## ordered PtSe1.5Te0.5 in P3m1, I_Se (site 2 of 3), 16.7% I substitution
rev-vdW-DF2 results
density of states within about 0.4 eV of the Fermi energy: 0.420 states/eV per atom

## ordered Hf0.25Zr0.25Ti0.5Si2 in Cm, Hf_i^×, supercell of 24 atoms
GGA-PBEsol results
remark: doubtful: a label or description may not fit the structure that was computed
density of states within about 0.4 eV of the Fermi energy: 0.438 states/eV per atom

## HfTi2N3 in P2/m, neutral Ti vacancy (site 1 of 3), 24-atom cell
GGA-PBE results
density of states within about 0.4 eV of the Fermi energy: 0.344 states/eV per atom

## Al2C2Ti3V in P3m1, Ta_Ti (site 3 of 3), sublattice concentration 1/12
r²SCAN results
density of states within about 0.4 eV of the Fermi energy: 0.417 states/eV per atom

## 211 MAX phase AlCV2
r²SCAN results
density of states within about 0.4 eV of the Fermi energy: 0.522 states/eV per atom

## MnO3Sc in P63cm, Y_Sc (site 1 of 2), sublattice concentration 1/6
GGA-PBEsol results
density of states within about 0.4 eV of the Fermi energy: 0.134 states/eV per atom
spin polarisation in the vicinity of the Fermi level: 2.09 %
net spin magnetisation per cell: 23.1 μB
largest single-site spin moment (m_max): 3.489 μB

## NbSi4Ti3 in Pmmm, Nb_Ti^× (next to 8 Si and 4 Ti), supercell of 32 atoms
r²SCAN results
density of states within about 0.4 eV of the Fermi energy: 0.562 states/eV per atom

## Hf3Zr2N5 in Immm, neutral Zr-on-Hf antisite (site 2 of 2), 30-atom cell
AM05 results
density of states within about 0.4 eV of the Fermi energy: 0.296 states/eV per atom

## LiMg7 in P-6m2, Pb_Mg (site 2 of 3), sublattice concentration 1/21
r2SCAN+rVV10 results
density of states within about 0.4 eV of the Fermi energy: 0.336 states/eV per atom

## Cu2LaPt3 in Cmmm
WC results
density of states within about 0.4 eV of the Fermi energy: 0.448 states/eV per atom

## MoReS8Ti2 in Pmm2
r²SCAN results
density of states within about 0.4 eV of the Fermi energy: 0.380 states/eV per atom

## C6NbTa5 in Pmmm
GGA-PBE results
density of states within about 0.4 eV of the Fermi energy: 0.313 states/eV per atom

## NbSe4W in P-6m2, Nb_W^×, supercell of 24 atoms
rev-vdW-DF2 results
remark: doubtful
density of states within about 0.4 eV of the Fermi energy: 0.524 states/eV per atom

## Sn2S2SeTe in P3m1, Ga substituting for Sn (next to 3 S and 3 Te), under +1% of biaxial strain in the (0001) plane (on the ordered crystal's own axes), 12.5% Ga
LDA results
remark: doubtful: the average over energy may be far from the value at the Fermi level itself, and can even change the other way
density of states within about 0.4 eV of the Fermi energy: 0.206 states/eV per atom

## OZr3 in P6322, V_O^×, supercell of 24 atoms
GGA-PBE results
density of states within about 0.4 eV of the Fermi energy: 0.734 states/eV per atom

## Sc3Al in P63/mmc, Y substituting for Sc, 8.33% Y
r²SCAN results
density of states within about 0.4 eV of the Fermi energy: 1.224 states/eV per atom

## C5Hf2Ta2V in R3m, N_C (site 4 of 5), 6.67% N substitution
r²SCAN results
density of states within about 0.4 eV of the Fermi energy: 0.289 states/eV per atom

## GeNiPtSi in Pm
r²SCAN results
density of states within about 0.4 eV of the Fermi energy: 0.278 states/eV per atom

## CGeSi2 in P3m1, Ge_Si^× (site 1 of 6), supercell of 36 atoms
LDA results
density of states within about 0.4 eV of the Fermi energy: 0.221 states/eV per atom

## AsAuCu2S2Se2 in Cmm2
LAK results
density of states within about 0.4 eV of the Fermi energy: 0.486 states/eV per atom

## C5Hf4NZr2 in Cm
vdW-DF-C09 results
density of states within about 0.4 eV of the Fermi energy: 0.163 states/eV per atom

## ordered W0.75Mo0.25Ge0.25Si1.75 in Pm, V_Si^× (site 2 of 7), supercell of 24 atoms
r²SCAN results
density of states within about 0.4 eV of the Fermi energy: 0.353 states/eV per atom

## HfZrTiN3 in P3m1, C substituting for N (next to 3 Hf and 3 Zr), 1 in 12
LDA results
density of states within about 0.4 eV of the Fermi energy: 0.334 states/eV per atom

## ordered Hf0.5Zr1.5CSi in Pm
r2SCAN+D3(BJ) results
density of states within about 0.4 eV of the Fermi energy: 0.273 states/eV per atom